r²SCAN+rVV10 run on Zr(10-11) [P6_3/mmc]/BAs(110) [F-43m] junction finished: shortest distance across = 2.31 Å, interface dipole = -0.981 eV
r²SCAN+rVV10 run on Fddd TiGe2(111) on F-43m AgI(110) (remark: this method failed a lab check: work of separation) finished: work of separation = 0.498 J/m²
derived from HSE06 and from an estimate of the branch point (r²SCAN+rVV10) run on BaSnS3 (barium tin sulfide) (space group P2_1/c) finished: shifted height of the branch point above the conduction-band bottom = -1.211 eV
r²SCAN+rVV10 with HSE06 band edges run on Fm-3m SrCl2(111) on R-3m RbLaO2(0001) finished: valence offset (film less substrate) = -5.51 eV, conduction offset (film less substrate) = -3.61 eV
r²SCAN+rVV10 run on Sb2Te3(0001) [R-3m]/Sr4As2O(101) [I4/mmm] junction finished: work of separation = 0.612 J/m², shortest distance across = 2.65 Å, interface dipole = 1.74 eV
r²SCAN+rVV10 run on CuGaTe2(103) [I-42d]/Si(100) [Fd-3m] junction finished: shortest distance across = 2.32 Å, interface dipole = 0.454 eV
r²SCAN+rVV10 run on TiGa3(001) [I4/mmm]/Ba2SnO4(001) [I4/mmm] junction finished: shortest distance across = 1.80 Å, interface dipole = 3.29 eV
r2SCAN run on Ti8ON7 (space group Fm-3m) finished: shear modulus = 186 GPa, Young's modulus = 458 GPa
r²SCAN+rVV10 run on P42/mnm MnF2(100) on C2/c BiVO4(11-1), fit 2 finished: work of separation = 0.813 J/m², shortest distance across = 2.08 Å, interface dipole = 1.47 eV
derived from HSE06 and from an estimate of the branch point (r²SCAN) run on Ga4SiO8 (space group C2/m) finished: shifted height of the branch point above the conduction-band bottom = -0.984 eV
r²SCAN+rVV10 run on CoPt(100) [P4/mmm]/PbTe(110) [Fm-3m] junction, fit 2 (remark: this method failed a lab check: work of separation) finished: work of separation = 2.00 J/m²
r²SCAN+rVV10 run on Cu2SiS3(010) [Cc]/BaSnO3(110) [Pm-3m] junction finished: work of separation = 1.67 J/m², shortest distance across = 1.63 Å, interface dipole = 0.842 eV
r²SCAN+rVV10 run on Fm-3m Co2MnSi(110) on P-43m Cu3TaSe4(110) finished: shortest distance across = 2.30 Å, interface dipole = 0.699 eV
G0W0 with the Wannier-Mott model (from r²SCAN) run on InBa2SbO6 (space group Fm-3m) (remark: with the binding by the Wannier-Mott model) finished: theoretical optical gap by G0W0 and the Bethe-Salpeter equation = 2.96 eV, energy of the lowest direct exciton by G0W0 and the Bethe-Salpeter equation = 2.96 eV
r²SCAN+rVV10 run on vertical ScOBr/In2Se3-tet heterostructure of monolayers finished: binding energy = 9.86 meV/Å², spacing = 3.52 Å, interface dipole = -0.0503 eV
r²SCAN+rVV10 with HSE06 band edges run on vertical WSSe/In2Se3-tet heterostructure of monolayers (remark: this method failed a lab check: barrier for holes) finished: hole barrier from the lower sheet into the upper = -0.245 eV